Calculated properties

Calculations on W at the Σ11 (332)[1-10] symmetric tilt grain boundary of fcc Cu (area per solute atom of 1.20 nm²) with r2SCAN meta-GGA (remark: only its sign was checked against measurements) yield a Rice-Wang change in the work of separation per solute atom (negative if embrittling) (solute at its most stable site on either fracture surface) of 0.15 eV and a change in the work of separation per area (solute at its most stable site on either fracture surface) of 0.02 J/m².
Calculations on Rh at the Σ13 (510) symmetric tilt grain boundary about [001] in bcc Mo (area per solute atom of 0.76 nm²) with RPBE (remark: only its sign in r2SCAN was checked against measurements) yield a Rice-Wang change in the work of separation per solute atom (negative if embrittling) (solute at its most stable site on either fracture surface) of -0.81 eV.
Calculations on Ni solute at the Σ3 (112)[1-10] STGB in fcc Rh (area per solute atom of 0.71 nm²) with r2SCAN meta-GGA (remark: only its sign was checked against measurements) yield a Rice-Wang change in the work of separation per solute atom (negative if embrittling) (solute at its most stable site on either fracture surface) of -0.17 eV and a change in the work of separation per area (solute at its most stable site on either fracture surface) of -0.04 J/m².
Calculations on Mn in place of Ni at the NiAl(110) / 3C-SiC(111) (Si-terminated) coincidence interface (1 solute per 1.16 nm², 10:14 surface unit cell match, twist angle 10.9°, SiC strain 1.4% and -0.6%) with DFT (PBEsol) (remark: the same calculation in r2SCAN missed its lab check; an idealized interface, with no sites tried inside the SiC) yield a Rice-Wang change in the work of separation per solute atom (negative if embrittling) (solute on the NiAl fracture surface) of 0.82 eV.
With DFT (PBEsol), we obtain for Al substituting for Si at the (103)[010] symmetric tilt grain boundary in C11b MoSi2 (one solute atom per 0.99 nm²) (remark: not checked against measurements) a Rice-Wang change in the work of separation per solute atom (negative if embrittling) (solute at its most stable site on either fracture surface) of 0.36 eV.
With rev-vdW-DF2, we obtain for Co-site Ti at the Si-terminated CoSi2(111)–BLG coincidence interface (one solute atom in 1.10 nm², cells matched 3:7 at the surfaces, in-plane twist 10.9°, graphene strains 0.1% and 0.1%) (remark: the same calculation in r2SCAN missed its lab check; an idealized interface, with no sites tried inside the graphene; a lower, rearranged form isn't counted) a Rice-Wang change in the work of separation per solute atom (negative if embrittling) (solute on the CoSi2 fracture surface) of -0.13 eV.
With RPBE, we obtain for S substitution for Si at the Si-terminated NiSi2(111) ∥ N-terminated TiN(111) CSL interface (1 solute per 0.88 nm², 7:12 surface unit cell match, twist angle 10.9°, TiN strain -2.8% and -2.8%) (remark: the same calculation in r2SCAN missed its lab check; an idealized interface, with no sites tried inside the TiN; the fracture surfaces are metastable; the conductor would break within itself first) a Rice-Wang change in the work of separation per solute atom (negative if embrittling) (solute on the NiSi2 fracture surface) of -1.86 eV.
With RPBE, we obtain for W-site Ni at the symmetric tilt grain boundary with (114) boundary plane and [1-10] tilt axis in C11b WSi2 (area per solute atom of 0.82 nm²) (remark: not checked against measurements) a Rice-Wang change in the work of separation per solute atom (negative if embrittling) (solute at its most stable site on either fracture surface) of -0.61 eV.
Calculations on the Mn_Si substitutional defect at the (111) twin boundary in MnP-type NiSi (area per solute atom of 1.14 nm²) with DFT (PBEsol) (remark: not checked against measurements; the cut leaves faces that lie above the crystal's plain ones) yield a Rice-Wang change in the work of separation per solute atom (negative if embrittling) (solute at its most stable site on either fracture surface) of -0.60 eV.
With r2SCAN meta-GGA, we obtain for Nb at the Σ3 (112)[1-10] symmetric tilt grain boundary in fcc Ir (one solute atom per 0.72 nm²) (remark: only its sign was checked against measurements) a Rice-Wang change in the work of separation per solute atom (negative if embrittling) (solute left where the cleavage finds it) of -0.02 eV and a change in the work of separation per area (solute left where the cleavage finds it) of 0.00 J/m².
Calculations on Mo at the coincidence-lattice interface between Rh(111) and Si-terminated 3C-SiC(111) (1 solute per 0.75 nm², 4:3 surface unit cell match, twist angle 30°, SiC strain 0.7% and 0.7%) with DFT (PBEsol) (remark: the same calculation in r2SCAN missed its lab check; an idealized interface, with no sites tried inside the SiC; the conductor would break within itself first; includes a transfer of charge that parted faces wouldn't have) yield a Rice-Wang change in the work of separation per solute atom (negative if embrittling) (solute on the SiC fracture surface) of 2.38 eV.
Calculations on P substituting for Al at the coincidence interface of Al-terminated θ-CuAl2(001) with Ta-terminated WC-type TaN(0001) (one solute atom per 1.08 nm², matched at 3:15 surface cells, rotated by 15°, TaN strained by 0.1% and -3.7%) with RPBE (remark: the same calculation in r2SCAN missed its lab check; an idealized interface, with no sites tried inside the TaN; may depend strongly on the coverage; the conductor would break within itself first; the fracture surfaces are metastable) yield a Rice-Wang change in the work of separation per solute atom (negative if embrittling) (solute on the TaN fracture surface) of -2.06 eV.
Calculations on fluorine at the coincidence interface joining Cu(111) to a graphene bilayer (one solute atom in 0.66 nm², cells matched 12:13 at the surfaces, in-plane twist 16.1°, graphene strains -1.5% and -1.5%) with RPBE+D4 (remark: the same calculation in r2SCAN missed its lab check; an idealized interface, with no sites tried inside the graphene) yield a Rice-Wang change in the work of separation per solute atom (negative if embrittling) (solute on the Cu fracture surface) of -0.72 eV.
Calculations on substitutional Ti on Ir sites at the IrAl(110)/O-terminated α-quartz SiO2(0001) coincidence interface (1 solute per 1.27 nm², 10:6 surface unit cell match, twist angle 0°, SiO2 strain 1.4% and -0.6%) with RPBE (remark: the same calculation in r2SCAN missed its lab check; an idealized interface, with no sites tried inside the SiO2; the partner has distorted; the conductor would break within itself first; the fracture surfaces are metastable; the bare oxygen-rich face may have a lower form) yield a Rice-Wang change in the work of separation per solute atom (negative if embrittling) (solute on the IrAl fracture surface) of 0.90 eV.
Calculations on the Σ3 (111)[1-10] symmetric tilt CSL boundary in CsCl-type RhAl with Rh substituted by Mo (area per solute atom of 0.61 nm²) with RPBE (remark: not checked against measurements; the fracture surfaces are metastable) yield a Rice-Wang change in the work of separation per solute atom (negative if embrittling) (solute at its most stable site on either fracture surface) of 1.07 eV.
Calculations on substitutional P on the Ru sublattice at the Σ7 (321)/[-111] STGB in CsCl-type RuAl (area per solute atom of 1.00 nm²) with DFT (PBEsol) (remark: not checked against measurements) yield a Rice-Wang change in the work of separation per solute atom (negative if embrittling) (solute at its most stable site on either fracture surface) of -1.66 eV.
With RPBE, we obtain for interfacial Nb in the Ru(0001)/Ti-TiN(111) coincidence interface (Ti-terminated TiN) (1 solute per 1.01 nm², 16:13 surface unit cell match, twist angle 13.9°, TiN strain 0.3% and 0.3%) (remark: the same calculation in r2SCAN missed its lab check; an idealized interface, with no sites tried inside the TiN; the conductor would break within itself first) a Rice-Wang change in the work of separation per solute atom (negative if embrittling) (solute on the Ru fracture surface) of -0.28 eV.
Calculations on interstitial F at the coincidence interface of tetragonal MoSi2(110) with O-terminated α-quartz SiO2(0001) (one solute atom per 1.59 nm², matched at 9:7 surface cells, rotated by 19°, SiO2 strained by 4.4% and 4%) with RPBE (remark: the same calculation in r2SCAN missed its lab check; an idealized interface, with no sites tried inside the SiO2; the partner has distorted; on the faces it's nearly two separate defects; the conductor would break within itself first; the fracture surfaces are metastable; the bare oxygen-rich face may have a lower form) yield a Rice-Wang change in the work of separation per solute atom (negative if embrittling) (solute on the MoSi2 fracture surface) of -0.34 eV.
With DFT (PBEsol), we obtain for interfacial Al at coincident Ru(0001)/TaN(0001) (WC type, N-terminated) (1 solute per 1.01 nm², 16:13 surface unit cell match, twist angle 13.9°, TaN strain 2.2% and 2.2%) (remark: the same calculation in r2SCAN missed its lab check; an idealized interface, with no sites tried inside the TaN; the fracture surfaces are metastable) a Rice-Wang change in the work of separation per solute atom (negative if embrittling) (solute on the Ru fracture surface) of -0.07 eV.
With RPBE, we obtain for Co-on-Si substitution at the tetragonal-WSi2(110)/3C-SiC(111) coincidence interface, Si-terminated on the SiC side (1 solute per 0.71 nm², 4:9 surface unit cell match, twist angle 0.2°, SiC strain -1.7% and -2.5%) (remark: the same calculation in r2SCAN missed its lab check; an idealized interface, with no sites tried inside the SiC) a Rice-Wang change in the work of separation per solute atom (negative if embrittling) (solute on the WSi2 fracture surface) of -0.31 eV.
Calculations on chlorine at the coincidence interface joining Mo(110) to a graphene bilayer (one solute atom in 1.12 nm², cells matched 16:22 at the surfaces, in-plane twist 6.2°, graphene strains -0.1% and -2.6%) with rev-vdW-DF2 (remark: the same calculation in r2SCAN missed its lab check; an idealized interface, with no sites tried inside the graphene; a lower, rearranged form isn't counted) yield a Rice-Wang change in the work of separation per solute atom (negative if embrittling) (solute on the graphene fracture surface) of 0.54 eV.
Calculations on Cu substituting for Si at the coincidence interface of Si-terminated CoSi2(111) with bcc Ta(110) (1 solute per 1.22 nm², 5:8 surface unit cell match, twist angle 24.7°, Ta strain 0.5% and -1.5%) with DFT (PBEsol) (remark: the same calculation in r2SCAN missed its lab check; an idealized interface, with no sites tried inside the Ta; the conductor would break within itself first) yield a Rice-Wang change in the work of separation per solute atom (negative if embrittling) (solute on the CoSi2 fracture surface) of 0.41 eV.
Calculations on Ta at the coincidence interface of Rh(111) with β-Si3N4(0001) (one solute atom per 1.56 nm², matched at 25:3 surface cells, rotated by 30°, Si3N4 strained by 2% and 2%) with RPBE (remark: the same calculation in r2SCAN missed its lab check; an idealized interface, with no sites tried inside the Si3N4; the fracture surfaces are metastable; includes a transfer of charge that parted faces wouldn't have) yield a Rice-Wang change in the work of separation per solute atom (negative if embrittling) (solute on the Si3N4 fracture surface) of 3.03 eV.
Calculations on interfacial Sn in the Ir(111)/N-TiN(111) coincidence interface (N-terminated TiN) (1 solute per 1.02 nm², 16:13 surface unit cell match, twist angle 13.9°, TiN strain 0.8% and 0.8%) with RPBE (remark: the same calculation in r2SCAN missed its lab check; an idealized interface, with no sites tried inside the TiN) yield a Rice-Wang change in the work of separation per solute atom (negative if embrittling) (solute on the Ir fracture surface) of -1.28 eV.
Calculations on Ga at the coincidence interface of Mo(110) with N-terminated TiN(111) (one solute atom per 0.98 nm², matched at 14:13 surface cells, rotated by 0.8°, TiN strained by 0.2% and -2.7%) with DFT (PBEsol) (remark: the same calculation in r2SCAN missed its lab check; an idealized interface, with no sites tried inside the TiN; the fracture surfaces are metastable) yield a Rice-Wang change in the work of separation per solute atom (negative if embrittling) (solute on the Mo fracture surface) of -1.29 eV.
Calculations on substitutional Cl on Al sites at the RuAl(110)/O-terminated α-quartz SiO2(0001) coincidence interface (1 solute per 1.26 nm², 10:6 surface unit cell match, twist angle 0°, SiO2 strain 1.1% and -1%) with r2SCAN meta-GGA (remark: this method missed its lab check; an idealized interface, with no sites tried inside the SiO2; the partner has distorted; may not be fully relaxed; the host has moments that may be an artifact; the interface was relaxed in a higher electronic state; a lower, rearranged form isn't counted; the conductor would break within itself first; the fracture surfaces are metastable; the bare oxygen-rich face may have a lower form) yield a Rice-Wang change in the work of separation per solute atom (negative if embrittling) (solute on the RuAl fracture surface) of -1.56 eV and a change in the work of separation per area (solute on the RuAl fracture surface) of -0.20 J/m².
Calculations on interstitial F at the coincidence interface of Si-terminated NiSi2(111) with Si-terminated 3C-SiC(111) (one solute atom per 1.13 nm², matched at 9:13 surface cells, rotated by 13.9°, SiC strained by 2.9% and 2.9%) with r2SCAN meta-GGA (remark: this method missed its lab check; an idealized interface, with no sites tried inside the SiC; the conductor would break within itself first) yield a Rice-Wang change in the work of separation per solute atom (negative if embrittling) (solute on the NiSi2 fracture surface) of -1.96 eV and a change in the work of separation per area (solute on the NiSi2 fracture surface) of -0.28 J/m².
With DFT (PBEsol), we obtain for interfacial Zn in the Cu(111)/Si3N4(0001) coincidence interface (beta polymorph of Si3N4) (1 solute per 0.50 nm², 9:1 surface unit cell match, twist angle 0°, Si3N4 strain -0.3% and -0.3%) (remark: the same calculation in r2SCAN missed its lab check; an idealized interface, with no sites tried inside the Si3N4; the fracture surfaces are metastable; the conductor would break within itself first; holds only for this coverage, as the guest rebuilds the face; includes a transfer of charge that parted faces wouldn't have) a Rice-Wang change in the work of separation per solute atom (negative if embrittling) (solute on the Si3N4 fracture surface) of -0.81 eV.
Calculations on As substituting for Si at the coincidence interface of Pnma NiSi(010) with Ta-terminated WC-type TaN(0001) (1 solute per 1.42 nm², 5:19 surface unit cell match, twist angle 7.4°, TaN strain 3.5% and -3%) with r2SCAN meta-GGA (remark: this method missed its lab check; an idealized interface, with no sites tried inside the TaN; the host has moments that may be an artifact; the conductor would break within itself first) yield a Rice-Wang change in the work of separation per solute atom (negative if embrittling) (solute on the TaN fracture surface) of -2.53 eV and a change in the work of separation per area (solute on the TaN fracture surface) of -0.28 J/m².
Calculations on Al substituting for Mo at the coincidence interface of tetragonal MoSi2(110) with TiN(001) (one solute atom per 1.06 nm², matched at 6:12 surface cells, rotated by 1.7°, TiN strained by 2.7% and -3.8%) with r2SCAN meta-GGA (remark: this method missed its lab check; an idealized interface, with no sites tried inside the TiN; a lower, rearranged form isn't counted) yield a Rice-Wang change in the work of separation per solute atom (negative if embrittling) (solute on the TiN fracture surface) of 1.15 eV and a change in the work of separation per area (solute on the TiN fracture surface) of 0.17 J/m².
With RPBE, we obtain for chlorine at the coincidence-lattice interface of iridium (111) with the nitrogen-terminated (0001) face of WC-type TaN (1 solute per 1.02 nm², 16:13 surface unit cell match, twist angle 13.9°, TaN strain 2.7% and 2.7%) (remark: the same calculation in r2SCAN missed its lab check; an idealized interface, with no sites tried inside the TaN; the fracture surfaces are metastable) a Rice-Wang change in the work of separation per solute atom (negative if embrittling) (solute on the TaN fracture surface) of -4.22 eV.
With DFT (PBEsol), we obtain for Ti substituting for Co at the coincidence interface of Si-terminated CoSi2(111) with Si-terminated 3C-SiC(111) (one solute atom per 1.10 nm², matched at 9:13 surface cells, rotated by 13.9°, SiC strained by 1.5% and 1.5%) (remark: the same calculation in r2SCAN missed its lab check; an idealized interface, with no sites tried inside the SiC; may depend strongly on the coverage; includes a transfer of charge that parted faces wouldn't have) a Rice-Wang change in the work of separation per solute atom (negative if embrittling) (solute on the SiC fracture surface) of 0.89 eV.